crystal	space group	method	average volume per atom [Å^3/atom]
Ta2Ga2O2BrCl7	P1	rev-vdW-DF2	23